amorphous In-Zn oxide (In:Zn = 1:3), O atom (bonded to 2 In and 2 Zn; 3.69 Å from the defect) at an O vacancy holding one H (charge -1; as H on metal; the missing O was bonded to 1 In and 3 Zn; nearest metals In at 1.7 Å, Zn at 1.9 Å, Zn at 2.0 Å, Zn at 2.2 Å and Zn at 3.1 Å) by LAK on r²SCAN geometries (remark: such values missed their lab check; a learned potential made the glass; it may ionize in a larger cell; metals trap two of the electrons, and in HSE06 such forms are almost never as stable as charge +1) → ¹⁷O quadrupolar coupling constant C_Q 2.75 MHz